Simulation summary

TiGeO4 (space group I-4m2) / r2SCAN, from the elastic constants / longitudinal sound speed of a polycrystal: 8.11 km/s / shear sound speed of a polycrystal: 4.05 km/s / Debye temperature from the elastic constants: 604 K
AlNOZn (space group R3m, rhombohedral) / r2SCAN, from the elastic constants / longitudinal sound speed of a polycrystal: 7.96 km/s / shear sound speed of a polycrystal: 4.28 km/s / Debye temperature from the elastic constants: 630 K
Ge₂IrPtTaTi (space group Pmm2, orthorhombic) / r2SCAN, from the elastic constants / longitudinal sound speed of a polycrystal: 4.93 km/s / shear sound speed of a polycrystal: 2.51 km/s / Debye temperature from the elastic constants: 320 K
O₃PbTe (space group P4₁, tetragonal) / r2SCAN, from the elastic constants / longitudinal sound speed of a polycrystal: 2.94 km/s / shear sound speed of a polycrystal: 1.69 km/s / Debye temperature from the elastic constants: 213 K
TiVO3 (space group R3c) / r2SCAN, from the elastic constants / longitudinal sound speed of a polycrystal: 8.31 km/s / shear sound speed of a polycrystal: 4.28 km/s / Debye temperature from the elastic constants: 656 K
Na₆Ni₃Si₃₄ (space group R3̄m, rhombohedral) / r2SCAN, from the elastic constants / longitudinal sound speed of a polycrystal: 8.05 km/s / shear sound speed of a polycrystal: 4.75 km/s / Debye temperature from the elastic constants: 592 K
As₅CaCo₄GeNaTi₂W₂ (space group Pm, monoclinic) / r2SCAN, from the elastic constants / longitudinal sound speed of a polycrystal: 5.04 km/s / shear sound speed of a polycrystal: 2.83 km/s / Debye temperature from the elastic constants: 361 K
AlF₆LiMg (space group P312, trigonal) / r2SCAN, from the elastic constants / longitudinal sound speed of a polycrystal: 7.33 km/s / shear sound speed of a polycrystal: 4.29 km/s / Debye temperature from the elastic constants: 661 K
Cs₆Cu₂SeSi₂Te₇ (space group Cm, monoclinic) / r2SCAN, from the elastic constants / longitudinal sound speed of a polycrystal: 2.29 km/s / shear sound speed of a polycrystal: 1.24 km/s / Debye temperature from the elastic constants: 117 K
CsTaO3 (space group R-3) / r2SCAN, from the elastic constants / longitudinal sound speed of a polycrystal: 3.80 km/s / shear sound speed of a polycrystal: 2.15 km/s / Debye temperature from the elastic constants: 251 K
Cs2Ag2Cu2TaVTe8 (space group P21) / r2SCAN+rVV10, from the elastic constants / longitudinal sound speed of a polycrystal: 2.33 km/s / shear sound speed of a polycrystal: 1.27 km/s / Debye temperature from the elastic constants: 130 K
NaTi2BrCl8 (space group P21/m) / r2SCAN+U+rVV10, from the elastic constants / longitudinal sound speed of a polycrystal: 3.28 km/s / shear sound speed of a polycrystal: 1.82 km/s / Debye temperature from the elastic constants: 205 K
delafossite LaCuO2 (space group R-3m) / r2SCAN+U, from the elastic constants / longitudinal sound speed of a polycrystal: 5.17 km/s / shear sound speed of a polycrystal: 2.25 km/s / Debye temperature from the elastic constants: 278 K
Cu₂O₅Pd₃ (space group Cccm, orthorhombic) / r2SCAN+U, from the elastic constants / longitudinal sound speed of a polycrystal: 5.56 km/s / shear sound speed of a polycrystal: 2.36 km/s / Debye temperature from the elastic constants: 334 K
O₂Si₇Y₂ (space group R3̄m, rhombohedral) / r2SCAN, from the elastic constants / longitudinal sound speed of a polycrystal: 7.49 km/s / shear sound speed of a polycrystal: 4.40 km/s / Debye temperature from the elastic constants: 547 K